Calculated properties

## Al-site-doped AlAs (F-43m) with 6.8×10²⁰ Ge atoms per cm³ (3.12% of that sublattice), neutral dopants in a periodic supercell, undoped r2SCAN lattice parameters, without SOC
LAK on r2SCAN geometries results
remark: not checked against measurements
germanium character of the conduction band edge: 4.2 %
CBM spin splitting (minority − majority): 0.022 eV